First-principles data

We ran HSE06 ΔSCF on r²SCAN+rVV10 geometries on a C atom (in C2H6Ga; bonded to 3 H and Ga; one of 2 alike) of reacted GaMe3 (split into C2H6ClGa (with Cl from the slab, with no bond to the surface) and CH3 (on Si)) on α-cristobalite-type SiO$_2$(101) with a surface chlorine concentration of 4.9 × 10¹⁸ atoms m⁻² (surface coverage 0.61 nm⁻²) (remark: its lab check passed, but had no case like this; other products may be lower) and found that its C 1s BE (vs. E$_{vac}$ of the adsorbate-free surface, one-point calibration to experiment) is 289.55 eV.
When a C atom (bonded to 2 C and O) of intact adsorbed hexafluoroacetylacetone (enol) on aminated monoclinic HfO$_2$(001) slab with 3.8 NH$_2$ and 3.8 OH per nm², both in bridge sites (surface coverage 0.95 nm⁻²) is calculated with HSE06 ΔSCF on r²SCAN+rVV10 geometries (remark: its lab check passed, but had no case like this; the surface is metastable, as it has a lower form; at best metastable, as a reacted form is lower; a bond of the surface opens), the C 1s BE (vs. E$_{vac}$ of the adsorbate-free surface, one-point calibration to experiment) is 291.34 eV.
We ran RPBE ΔSCF on r²SCAN+rVV10 geometries on a C atom (bonded to 2 H and C, and to 3 Cu of the surface) of intact adsorbed C2H5 on bare Cu(111) slab (surface coverage 1.14 nm⁻²) and found that its E$_B$(C 1s) (E$_F$ = 0, calibrated to one experimental line) is 283.78 eV.
When a C atom (in C2H5; bonded to 3 H and C) of the adsorbed product of the step ZnEt2 → ZnEt* + Et* on bare wurtzite ZnO(10-10) (coverage 0.75 per nm²) is calculated with PBEsol ΔSCF on r²SCAN+rVV10 geometries (remark: its lab check passed, but had no case like this; the product may have lower forms), the C 1s BE (vs. E$_{vac}$ of the adsorbate-free surface, one-point calibration to experiment) is 289.37 eV.
We ran PBEsol ΔSCF on r²SCAN+rVV10 geometries on a C atom (in C6H18N3Zr; bonded to 3 H and N; one of 6 alike) of reacted Zr(NMe2)4 (split into C6H18FN3Zr (with F from the slab, with no bond to the surface) and C2H6N (on Si)) on β-Si$_3$N$_4$(0001) with 6.0 F and 6.0 NH per nm² (surface coverage 0.67 nm⁻²) (remark: its lab check passed, but had no case like this; other products may be lower) and found that its C 1s BE (vs. E$_{vac}$ of the adsorbate-free surface, one-point calibration to experiment) is 290.91 eV.
When a C atom (in a molecule with no bond to the surface; bonded to 3 C) of intact adsorbed benzaldehyde on hydroxylated α-Al2O3(0001), with 15.3 bridging OH per nm² (coverage 0.73 per nm²) is calculated with PBEsol ΔSCF on r²SCAN+rVV10 geometries (remark: its lab check passed, but had no case like this; less sure, as electrons probably drifted into a level that the hole pulls down), the C 1s BE (vs. E$_{vac}$ of the adsorbate-free surface, one-point calibration to experiment) is 289.77 eV.